Calculated properties

Task: estimate the DFT (r2SCAN) result for migration of the S interstitial in ScAl in Pm$\bar{3}$m (at the highest saddle for diffusion in three dimensions, S next to 3 Al and 2 Sc, host Al displaced off the lattice sites).
Answer: partial charge on sulfur from Bader analysis -1.89 e and V$_{Bader}$(S) 22.8 Å^3

Q: What does DFT (r2SCAN) give for F on S's site next to Re on Mo's site in 2H-MoS2 in P63/mmc (2H polytype, at the measured lattice, charge 0)?
A: The Bader charge on a single S atom at 2.3 Å from the defect centre is -0.62 e, the mean Bader charge per atom for 2 Mo atoms lying 2.3 Å from the defect center is 1.37 e, the mean Bader charge per atom for 2 S atoms lying 2.6 Å from the defect center is -0.60 e, the Bader charge on a single S atom at 3.3 Å from the defect centre is -0.64 e, the mean Bader charge per atom for 2 Mo atoms lying 3.4 Å from the defect center is 1.27 e and the mean Bader charge per atom for 2 S atoms lying 3.5 Å from the defect center is -0.57 e.